| Crystal | Space group | Theory | Result |
|---|---|---|---|
| Ti2Au3Zn3 | R3m | r2SCAN meta-GGA | stiffness coefficient c11 218 GPa; stiffness coefficient c12 118 GPa; stiffness coefficient c13 90.2 GPa; stiffness coefficient c33 241 GPa; stiffness coefficient c44 26.0 GPa; stiffness coefficient c14 -32.8 GPa |
| SrYTe2 | No. 166 | r2SCAN+rVV10 | Fermi-level density of states g(EF) in the presence of SOC 0.44 per eV per atom |
| LaPO | No. 63 | r2SCAN meta-GGA | Bader partial charge averaged over La sites 2.01 e; Bader partial charge averaged over P sites -0.67 e; Bader partial charge averaged over O sites -1.34 e |
| (H3O)Cl·H2O | No. 14 | HSE06 hybrid DFT | calculated energy gap 6.8 eV |
| Al2AsP | I-42d | r2SCAN shifted to the HSE06 gap | static index of refraction (electronic only) 2.76; electronic part of the relative permittivity (εel) 7.64; RI at 589 nm 2.97; birefringence in the long-wavelength limit 0.002; optical anisotropy Δn (589 nm) 0.002; optical absorption edge at 1 μm⁻¹ (direct transitions only) 3.58 eV |
| Sr2Pd2Ga | No. 43 | r2SCAN meta-GGA | ωp 2.37 eV; rms electron group velocity at EF 3.07 ×10⁵ m/s; product of resistivity and mean free path 31.6 ×10⁻¹⁶ Ω m²; ħω_p,min 1.96 eV; maximum plasma frequency 2.73 eV; electrical resistivity times electron mean free path (ρ·λ) for transport along the best axis 24.2 ×10⁻¹⁶ Ω m² |
| Li2CaPbF8 | No. 82 | HSE06 hybrid DFT | calculated minimum direct band gap 5.30 eV; calculated band-gap energy (incl. SOC) 5.19 eV; calculated spin-orbit-corrected direct band-gap energy 5.32 eV |
| BaAgZn | P-6m2 | r2SCAN meta-GGA | formation energy from the elements -0.2 eV per atom |
| C9H9Br3 | No. 2 | r2SCAN + spin-orbit coupling | valence-band spin splitting Δv 0.00 meV; valence-band spin-splitting coefficient α 0.00 eV Å; spin-splitting energy ΔE (CB) 0.00 meV; CB spin-splitting coefficient α 0.00 eV Å |
| Hf2ZnGa | No. 38 | r2SCAN meta-GGA | ε2^inter(3 eV) 9.2; ε2^inter(5 eV) 11 |
| NaLiGe2F6 | C2/c | r2SCAN shifted to the HSE06 gap | index of refraction for b-polarized light (589 nm) 1.53; n (λ = 589 nm, E at 10° to c) 1.55; refractive index at 589 nm for light polarized almost perpendicular to the bc plane 1.63 |
| MgHg2 | No. 139 | r2SCAN meta-GGA | real relative permittivity (n² − k²) at 633 nm -27; imaginary permittivity ε″ at 633 nm 26 |
| Pd8PtSb2 | C2/m | r2SCAN meta-GGA | ratio of absorption cross-section to particle volume for a small sphere suspended in water at wavelengths of 400 to 700 nm 17 μm²/μm³; ratio of absorption cross-section to particle volume for a small sphere suspended in water at wavelengths of 700 to 1350 nm 4.5 μm²/μm³ |
| beryllium monosulfide | No. 136 | r2SCAN meta-GGA | stiffness coefficient c11 136 GPa; stiffness coefficient c12 67.0 GPa; stiffness coefficient c13 51.8 GPa; stiffness coefficient c33 201 GPa; stiffness coefficient c44 57.3 GPa; stiffness coefficient c66 39.8 GPa |
| Au6Zn8In | No. 148 | r2SCAN meta-GGA | width of the hyperbolic frequency range 0.00 eV; average interband ε₂ between 800 and 2500 nm 25 |
| Y2ZnGe2 | No. 12 | r2SCAN meta-GGA | ωp 1.91 eV; rms electron group velocity at EF 2.95 ×10⁵ m/s; product of resistivity and mean free path 44.2 ×10⁻¹⁶ Ω m²; ħω_p,min 1.71 eV; maximum plasma frequency 2.02 eV; electrical resistivity times electron mean free path (ρ·λ) for transport along the best axis 38.6 ×10⁻¹⁶ Ω m² |